LDA predicts that a neutral vacant manganese site (VMn) in CsMn2P2 (I4/mmm, No. 139) (25-atom supercell, referenced to the pure elements) (remark: doubtful: it includes the strain energy of another functional's geometry) has a formation energy of 1.6 eV. HSE06@PBE gives a (0001) slab of CaMg2Sb2 (P-3m1, No. 164) (slab thickness = 15.2 Å) an ionization potential of 4.3 eV.